Calculated properties

Sn2CGe in P63mc, -1% biaxial strain in the (0001) plane | optB86b-vdW | N(E) within ~0.2 eV of EF 0.246 states/eV per atom